- Ca₃In₃Sn₂ (Cmcm, orthorhombic): PET-OMat-S (machine-learned potential) shear modulus (VRH average) 11.51 GPa, polycrystalline Young's modulus (Hill) 31.19 GPa, VRH Poisson's ratio 0.355, speed of sound (longitudinal, polycrystalline) 3.197 km/s, transverse wave speed c_T in a polycrystalline solid 1.515 km/s, Debye temperature from elastic constants 165.0 K
- Hf3MnN (Cmcm), (110) surface, 6.2 Å film: HSE06 maximum site-projected spin moment 4.429 μB